Simulation summary

## chalcopyrite CuGaTe₂, uniaxially strained by -0.5% along [110]
HSE results
lattice constant a: 6.048 Å
lattice constant c: 12.06 Å
density: 5.848 g/cm³
mean distance to the nearest neighbour: 2.603 Å
shortest distance from Te to its first shell of neighbours: 2.591 Å
longest distance from Te to its first shell of neighbours: 2.642 Å
experiment: unstrained CuGaTe2 (chalcopyrite, I-42d): a = 6.013, c = 11.92 Å, density = 5.99 g/cm³